Computed values

At the DFT (PBE) level, Rb2NiTe2 in Immm (-2% uniaxial strain along [010]) shows a total energy per atom referenced to zero strain of 1.209 meV atom⁻¹ and a tension-positive uniaxial stress of -0.557 GPa.
At the CHGNet 0.3.0 (machine-learned potential) level, In2Ge2O7 in Fd-3m (+3.6% biaxial strain in the (001) plane) shows a total energy per atom referenced to zero strain of 26.20 meV atom⁻¹ and a mean in-plane stress σ∥ (positive = tensile) of 10.21 GPa.
According to rev-vdW-DF2, Ga1 In1 Se2 in #160 (+3% uniaxial strain along [1-100]) has a total energy per atom referenced to zero strain of 4.494 meV atom⁻¹ and a tension-positive uniaxial stress of 1.776 GPa.
At the SevenNet-0 (machine-learned potential) level, rutile chromium dioxide (+0.5% uniaxial strain along [001]) shows a total energy per atom referenced to zero strain of 0.145 meV atom⁻¹ and a tension-positive uniaxial stress of 0.907 GPa.